Computed values

r2SCAN+rVV10 gives Pt2TaS6 (C2/m) (on the lattice of Zr2TaS6) a density of states within about 0.2 eV of the Fermi level of 0.524 states/eV per atom.

r2SCAN meta-GGA predicts that WMoSi<sub>3</sub>C<sub>5</sub> (R3m) (under biaxial strain of -1.5% in the (0001) plane) has a density of states within about 0.2 eV of the Fermi level of 0.325 states/eV per atom, an energy relative to the unstrained cell of 8.471 meV/atom and a mean in-plane stress, positive in tension of -8.098 GPa.

BEEF-vdW gives Cu<sub>2</sub>CoSn (F-43m) a density of states within about 0.2 eV of the Fermi level of 0.727 states/eV per atom and a mean Fermi velocity of 4.513 10⁵ m/s.

r2SCAN+D4 gives MgLuCu2 (Fm-3m) a density of states within about 0.2 eV of the Fermi level of 0.615 states/eV per atom and a mean Fermi velocity of 5.804 10⁵ m/s.